reduced-density amorphous InGaZnO4 (ρ = 4.75 g cm⁻³), O atom (bonded to 1 In, 2 Ga and 1 Zn at 1.89 to 2.27 Å), defect-free, quenched sample 3 by r2SCAN with semicore states (remark: such values missed their lab check; a learned potential made the glass) => nuclear quadrupole coupling constant C_Q of ¹⁷O -3.28 MHz
a-InZnO (In:Zn = 1:1), O atom (bonded to 2 In and 2 Zn at 1.95 to 2.19 Å), defect-free, quenched sample 4 by r²SCAN (remark: such values missed their lab check; a learned potential made the glass) => nuclear quadrupole coupling constant C_Q of ¹⁷O -2.77 MHz, asymmetry parameter η of the electric field gradient tensor 0.49
amorphous oxide with a metal composition of In:Ga:Zn = 2:1:1, O atom (bonded to 3 In and 1 Ga at 1.91 to 2.40 Å), defect-free, quenched sample 1 by r2SCAN with semicore states (remark: such values missed their lab check; a learned potential made the glass) => nuclear quadrupole coupling constant C_Q of ¹⁷O 2.84 MHz
a-GaZnO (Ga:Zn = 1:5), O atom (bonded to 4 Zn; 2.81 Å from the defect) at an O vacancy holding one H (charge +1; as H on metal; the missing O was bonded to 4 Zn; nearest metals Zn at 1.7 Å, Zn at 2.1 Å, Zn at 2.7 Å, Zn at 2.7 Å and Ga at 3.2 Å) by HSE06 on r2SCAN geometries (remark: such values missed their lab check; a learned potential made the glass) => nuclear quadrupole coupling constant C_Q of ¹⁷O 5.09 MHz
a-InGaO (In:Ga = 3:1), O atom (bonded to 3 In; to 4 In without the defect; 3.55 Å from the defect) at interstitial H (charge -1; as a hydroxyl; nearest metals In at 2.6 Å, In at 2.7 Å, In at 2.8 Å, In at 2.9 Å and In at 3.1 Å) by LAK on r2SCAN geometries (remark: such values missed their lab check; a learned potential made the glass; it may ionize in a larger cell; metals trap two of the electrons, and in HSE06 such forms are almost never as stable as charge +1) => nuclear quadrupole coupling constant C_Q of ¹⁷O 4.35 MHz
amorphous oxide with a metal composition of In:Ga:Zn = 4:1:1, O atom (bonded to 3 In and 1 Zn; 3.38 Å from the defect) (the lower in coupling of 2 such) at interstitial H (charge +1; as a hydroxyl; nearest metals In at 2.3 Å, In at 2.6 Å, Zn at 2.6 Å, In at 2.6 Å and In at 2.8 Å) by r²SCAN (remark: such values missed their lab check; a learned potential made the glass) => nuclear quadrupole coupling constant C_Q of ¹⁷O -2.21 MHz, asymmetry parameter η of the electric field gradient tensor 0.63
amorphous oxide with a metal composition of In:Ga:Zn = 3:1:2, O atom (bonded to 2 In and 1 Ga; 3.00 Å from the defect) at interstitial H (charge +1; as a hydroxyl; nearest metals Zn at 2.3 Å, Zn at 2.3 Å, In at 2.6 Å, In at 2.9 Å and In at 3.0 Å) by LAK on r2SCAN geometries (remark: such values missed their lab check; a learned potential made the glass) => nuclear quadrupole coupling constant C_Q of ¹⁷O 4.65 MHz
amorphous In-Ga-Zn oxide (In:Ga:Zn = 1:3:2), O atom (bonded to 3 Ga at 1.86 to 2.05 Å), defect-free, quenched sample 5 by r²SCAN (remark: such values missed their lab check; a learned potential made the glass; the sign means little, as η is near 1) => nuclear quadrupole coupling constant C_Q of ¹⁷O 4.56 MHz, asymmetry parameter η of the electric field gradient tensor 0.95
amorphous In-Ga-Zn oxide (In:Ga:Zn = 2:1:3), O atom (bonded to 3 In and 1 Zn at 2.09 to 2.26 Å), defect-free, quenched sample 2 by LAK on r2SCAN geometries (remark: such values missed their lab check; a learned potential made the glass) => nuclear quadrupole coupling constant C_Q of ¹⁷O 3.32 MHz
amorphous oxide with a metal composition of In:Ga:Zn = 5:1:3, O atom (bonded to 2 In and 3 Zn; 2.96 Å from the defect) at an O vacancy holding one H (charge +1; as H on metal; the missing O was bonded to 3 In and 1 Zn; nearest metals In at 2.0 Å, In at 2.4 Å, In at 2.5 Å, Zn at 2.9 Å and In at 3.4 Å) by r²SCAN (remark: such values missed their lab check; a learned potential made the glass; the structure isn't a minimum in HSE06) => nuclear quadrupole coupling constant C_Q of ¹⁷O -1.75 MHz, asymmetry parameter η of the electric field gradient tensor 0.40
amorphous oxide with a metal composition of In:Ga:Zn = 1:3:6, O atom (bonded to 1 In, 1 Ga and 2 Zn; 3.05 Å from the defect) at an O vacancy (charge 0; the missing O was bonded to 1 In, 1 Ga and 1 Zn; nearest metals Ga at 1.7 Å, In at 1.8 Å, Zn at 2.5 Å, Zn at 3.3 Å and Zn at 3.5 Å) by LAK on r2SCAN geometries (remark: such values missed their lab check; a learned potential made the glass) => nuclear quadrupole coupling constant C_Q of ¹⁷O 4.63 MHz
a-InZnO (In:Zn = 5:1), O atom (bonded to 4 In at 2.08 to 2.50 Å), defect-free, quenched sample 1 by HSE06 on r2SCAN geometries (remark: such values missed their lab check; a learned potential made the glass) => nuclear quadrupole coupling constant C_Q of ¹⁷O 3.01 MHz
amorphous oxide with a metal composition of In:Ga:Zn = 10:1:1, O atom (bonded to 3 In; 3.78 Å from the defect) at an O vacancy (charge +2; the missing O was bonded to 3 In; nearest metals In at 2.4 Å, In at 2.6 Å, In at 2.9 Å, In at 2.9 Å and Zn at 3.2 Å) by r²SCAN (remark: such values missed their lab check; a learned potential made the glass) => nuclear quadrupole coupling constant C_Q of ¹⁷O 5.19 MHz, asymmetry parameter η of the electric field gradient tensor 0.08
amorphous Ga-Zn oxide (Ga:Zn = 2:1), O atom (bonded to 2 Ga and 1 Zn; 3.71 Å from the defect) at interstitial H (charge -1; as a hydroxyl; nearest metals Ga at 2.4 Å, Ga at 2.4 Å, Ga at 2.5 Å, Ga at 2.5 Å and Ga at 2.6 Å) by r²SCAN (remark: such values missed their lab check; a learned potential made the glass; metals trap two of the electrons, and in HSE06 such forms are almost never as stable as charge +1) => nuclear quadrupole coupling constant C_Q of ¹⁷O 4.20 MHz, asymmetry parameter η of the electric field gradient tensor 0.67
amorphous oxide with a metal composition of In:Ga:Zn = 2:3:1, O atom (bonded to 1 In and 2 Ga at 1.86 to 2.21 Å), defect-free, quenched sample 1 by r²SCAN (remark: such values missed their lab check; a learned potential made the glass) => nuclear quadrupole coupling constant C_Q of ¹⁷O 5.04 MHz, asymmetry parameter η of the electric field gradient tensor 0.37
amorphous In-Ga-Zn oxide (In:Ga:Zn = 3:1:1), O atom (bonded to 3 In and 1 Ga; 2.88 Å from the defect) at interstitial H (charge +1; as a hydroxyl; nearest metals In at 2.4 Å, In at 2.5 Å, In at 2.6 Å, Ga at 3.1 Å and In at 3.1 Å) by HSE06 on r2SCAN geometries (remark: such values missed their lab check; a learned potential made the glass) => nuclear quadrupole coupling constant C_Q of ¹⁷O -3.29 MHz